Computed values

Crystal	Space group	Case	Theory	Remark	Surface energy per unit area [J/m2]
(100) FeNi3 surface	I4/mmm	3.5 Å thick	GGA-PBEsol	-	2.70
(10-11) Sn4As3 surface	R-3m	3.5 Å thick	GGA-PBEsol	-	0.65
Li2Zn	R3m	(11-20) surface, 5.7 Å film	PET-OMat-S (machine-learned potential)	-	0.49
(010) SnPb4Se5 surface	R-3m	8.6 Å thick	GGA-PBEsol	-	0.35
Al3PAs2	P3m1	(11-20) surface, 9.9 Å film	rev-vdW-DF2	doubtful: it includes the strain energy of another functional's geometry	0.94
(100) scandium niobate surface	Pmn21	6.8 Å thick	GGA-PBE	doubtful: it includes the strain energy of another functional's geometry	0.86
orthorhombic NiGe	Pnma	(010) surface, 8.7 Å film	r2SCAN meta-GGA	doubtful: it includes the strain energy of another functional's geometry	1.60
(001) manganese disulfide surface	Pa-3	11.0 Å thick	MACE-MPA-0 (machine-learned potential)	-	0.77